At the PBEsol level, ordered Si0.5Sn0.5 [Cm, monoclinic] shows an energy of formation of 0.25 eV/atom.
According to r2SCAN, ScHfIr2 [P4/mmm, tetragonal] has an energy of formation of -1.06 eV/atom.
According to HSE06, Ba2Zn2SiGa [P-6m2, hexagonal] (remark: doubtful: it includes the strain energy of another functional's geometry) has an energy of formation of -0.35 eV/atom.
At the PBEsol level, Ni3As2O8 [P-1] shows an energy of formation of -0.94 eV/atom. When Ni3As2O8 (phase not stated) is measured, the formation enthalpy is -1849.3 kJ/mol (298.15 K).
At the PBEsol level, Mg2Cd2Zn2Se5S [C2, monoclinic] shows an energy of formation of -0.83 eV/atom.
According to r2SCAN, BaCuP [P-6m2] has an energy of formation of -0.89 eV/atom.
At the SOGGA level, AgLiAl2Se4 [I-4, tetragonal] shows an energy of formation of -0.75 eV/atom.
At the optPBE-vdW level, ordered Si2.5Ge1.5C [R3m, rhombohedral] shows an energy of formation of 0.35 eV/atom.
At the HSE06 level, V6PdSb [Pm-3] (remark: doubtful: it includes the strain energy of another functional's geometry) shows an energy of formation of -0.20 eV/atom.
At the BEEF-vdW level, TiVTaS6 [P3m1] (remark: doubtful: it relaxed to a cell whose proportions differ from the given one's by over 8%) shows an energy of formation of -1.10 eV/atom.
At the r2SCAN+rVV10 level, NiSc2O [R3m, rhombohedral] shows an energy of formation of -1.63 eV/atom.
According to r2SCAN+SOC, Cd3SnSe4 [I-42m, tetragonal] has an energy of formation of -0.57 eV/atom.
According to LDA, CsAgLi2Sn2S4 [Cm, monoclinic] (remark: doubtful: it includes the strain energy of another functional's geometry) has an energy of formation of -0.73 eV/atom.
At the r2SCAN level, Ir3Si [I4/mcm, tetragonal] (remark: doubtful: it includes the strain energy of another functional's geometry) shows an energy of formation of -0.39 eV/atom. Experiment gives it a formation enthalpy of -36.7 kcal/mol (298 K).
According to WC, Sn2CrMoS8 [P3m1, trigonal] (remark: not the ground state; doubtful: it includes the strain energy of another functional's geometry) has an energy of formation of -0.36 eV/atom.
At the r2SCAN level, IrRu3 [Imm2, orthorhombic] shows an energy of formation of -0.05 eV/atom.